compound	case	functional	remark	(+2/+1) charge transition level above the VBM of SnO [eV]	(+1/0) charge transition level above the VBM of SnO [eV]
O-vacancy defect close to the Al2O3 (amorphous)/SnO(001) heterointerface	2.7 angstroms inside the SnO from interface 1	TASK	one site in one model; one charge is only metastable; includes a wider rearrangement of the stack; an unsure charge correction; the same calculation in HSE06 missed its lab check	0.79	2.41